Calculated properties

Q: What does r2SCAN give for FeAl in Pm-3m (in shear on (110) along [001], other stresses relaxed) (remark: a lower, probably false magnetic state was set aside; run without spin, though a magnetic state lies lower at the highest stress)?
A: The Fe-Al bond length (most elongated bond of this type) under a shear strain of 0% is 2.459 Å, the Fe-Al bond length (most elongated bond of this type) under a shear strain of 1.4% is 2.476 Å, the Fe-Al bond length (most elongated bond of this type) under a shear strain of 3.5% is 2.503 Å, the Fe-Al bond length (most elongated bond of this type) under a shear strain of 7% is 2.552 Å, the Fe-Al bond length (most elongated bond of this type) under a shear strain of 10.5% is 2.605 Å and the Fe-Al bond length (most elongated bond of this type) under a shear strain of 14% is 2.663 Å.